| Compound | Symmetry | Case | Theory | Lowest zone-centre optic mode frequency (negative when imaginary) [cm-1] |
|---|---|---|---|---|
| LiCdPTe4 | I-4 | -2.4% [110] uniaxial strain, lateral dimensions fixed | GGA-PBEsol | 24.35 |